Computed values

Compound; Symmetry; Theory; Formation enthalpy [eV per atom]
CuMgCoO₃; C2; r²SCAN+U; -1.67
LiRh₂Al; Fm-3m; r²SCAN; -0.69